DFT results

FrRbAg₂Te₂ (francium rubidium silver telluride) [P3̄m1] | PET-MAD-S 1.6 (machine-learned potential) | volume: 37.0 Å³/atom
ZrAgAl [P-6m2] | LAK | volume: 19.5 Å³/atom
Nb-V-Rh compound Nb₂VRh [P4/mmm], (001)-plane biaxial strain: +3% | r²SCAN | volume: 16.2 Å³/atom
In₂Ga₃P₂As₃ [R3m] | PBEsol | volume: 23.8 Å³/atom
Na₂AgAsS₄ [I4̄] | r2SCAN+D3(BJ) | volume: 22.5 Å³/atom
Ni-In-Al compound Ni₃InAl₂ [P4/mmm] | HSE06 | volume: 12.9 Å³/atom
FeCoNi2 [P4/mmm] | HSE06 | volume: 11.3 Å³/atom
antifluorite dimagnesium carbide | r²SCAN | volume: 13.3 Å³/atom